1. H₂ on Co/Si-terminated CoSi(100) in the presence of preadsorbed chlorine (8.5 × 10¹⁴ atoms/cm²), 1.17 nm² cell: rev-vdW-DF2 (remark: this method missed its lab check on clean surfaces; the surface itself rearranges) binding energy to the surface (negative if bound) -0.11 eV, E_ads − E_ads(clean surface), positive if weaker 0.55 eV
2. CoCp2 adsorbed on AlN(0001), with NH2 on three in four of the top Al atoms and NH3 on the rest, coverage 1.00 per nm², intact: RPBE-D3//r²SCAN+rVV10 (remark: not checked against measurements; the slab has an unscreened polarization field) ΔE_ads (negative means binding) -0.55 eV
3. SiF4 adsorbed on Si-terminated Mo3Si(110) precovered with 14.8 F per nm², 1.35 nm² cell: optB88-vdW//rev-vdW-DF2 (remark: the same calculation in rev-vdW-DF2 missed its lab check on clean surfaces; the surface itself rearranges; the layer rearranges into a lower form than its reference; may include a further rebuilding of the surface) binding energy to the surface (negative if bound) -0.33 eV, E_ads − E_ads(clean surface), positive if weaker -0.04 eV
4. CoCp(CO)2 adsorbed on fluorinated bixbyite Y2O3(111), with 3.1 bridging F per nm², coverage 0.52 per nm², intact: RPBE-D3//r²SCAN+rVV10 (remark: not checked against measurements) ΔE_ads (negative means binding) -0.53 eV